cubic potassium hexaboride (Pm-3m)
functional: r2SCAN, for the best-conducting or the mean polarisation
ħω at interband Im ε = 1 (best-conducting or mean polarization): 0.36 eV
Epl of the lowest plasmon mode (best-conducting or average polarization): 2.11 eV